| formula | case | method | remark | thermochemical threshold Eth(0 K) [eV] |
|---|---|---|---|---|
| gas-phase dissociative ionization e⁻ + AlMe2(dmae) → AlMe2⁺ + dmae + 2 e⁻ | dmae: 2-dimethylaminoethoxo | CCSD(T)//ωB97X-D3(BJ) | not checked against measurements | 12.21 |
| gas-phase dissociative electron attachment e⁻ + InCl2(hmds) → InCl(hmds) + Cl⁻ | hmds: bis(trimethylsilyl)amido | B2GP-PLYP-D3(BJ)//ωB97X-D3(BJ) | not checked against measurements | 0.33 |
| gas-phase ion-pair formation e⁻ + CrCp(CO)(NO) → CrCp(CO)⁺ + NO⁻ + e⁻ | - | B2GP-PLYP-D3(BJ)//ωB97X-D3(BJ) | not checked against measurements | 8.25 |
| the gas-phase dissociative ionization e⁻ + SiMe2(NMe2)2 → SiMe2(NMe2) + NMe2⁺ (rearranged) + 2 e⁻ | - | CCSD(T)//ωB97X-D3(BJ) | not checked against measurements | 9.89 |
| the gas-phase dissociative ionization e⁻ + VCl3(NMe2) → VCl3 + NMe2⁺ (rearranged) + 2 e⁻ | - | ωB97M-V//ωB97X-D3(BJ) | not checked against measurements; unsure, as CCSD(T) disagrees | 8.30 |
| gas-phase dissociative electron attachment e⁻ + WO2Et2 → WO2Et⁻ (rearranged) + C2H5 | - | CCSD(T)//ωB97X-D3(BJ) | not checked against measurements | 0.14 |
| the gas-phase dissociative electron attachment e⁻ + TaF4(NiPr2) → TaF3(NiPr2) + F⁻ | - | B2GP-PLYP-D3(BJ)//ωB97X-D3(BJ) | not checked against measurements | 2.72 |
| the gas-phase ion-pair formation e⁻ + Y(EtCp) → Y⁺ + EtCp⁻ + e⁻ | - | CCSD(T)//ωB97X-D3(BJ) | not checked against measurements; a ground state's spin is unsure | 8.62 |
| the gas-phase dissociative ionization e⁻ + Cu(nacnac)(NCMe) → Cu(NCMe)⁺ + nacnac + 2 e⁻ | NCMe: acetonitrile, nacnac: N,N'-dimethyl-2,4-pentanediiminato | PBE0-D3(BJ)//ωB97X-D3(BJ) | not checked against measurements | 9.57 |
| gas-phase dissociative electron attachment e⁻ + SnCl3(hfac) → SnCl3 + hfac⁻ | hfac: hexafluoroacetylacetonato | r²SCAN-D4//ωB97X-D3(BJ) | not checked against measurements | -1.08 |
| gas-phase ion-pair formation e⁻ + NbCl5(PMe3) → NbCl5⁻ + PMe3⁺ + e⁻ | - | ωB97M-V//ωB97X-D3(BJ) | not checked against measurements | 5.70 |
| electron attachment to an isolated TeH(NiPr2) molecule with dissociation into neutral TeH and the NiPr2⁻ anion | - | CCSD(T)//ωB97X-D3(BJ) | not checked against measurements | 0.81 |
| gas-phase ion-pair formation e⁻ + Mo(EtCp)H2 → MoH2⁺ (rearranged) + EtCp⁻ + e⁻ | - | CCSD(T)//ωB97X-D3(BJ) | not checked against measurements | 8.91 |
| gas-phase dissociative ionization e⁻ + Y(NHMe)3 → Y(NHMe)2⁺ + NHMe + 2 e⁻ | - | CCSD(T)//ωB97X-D3(BJ) | not checked against measurements | 9.17 |
| gas-phase dissociative ionization e⁻ + FeCp(NH2) → FeCp + NH2⁺ + 2 e⁻ | - | CCSD(T)//ωB97X-D3(BJ) | not checked against measurements; a ground state's spin is unsure | 14.81 |
| the gas-phase dissociative ionization e⁻ + Co(CO)(NO)(py) → Co(CO)(NO)⁺ + pyridine + 2 e⁻ | py: pyridine | PBE0-D3(BJ)//ωB97X-D3(BJ) | not checked against measurements | 8.74 |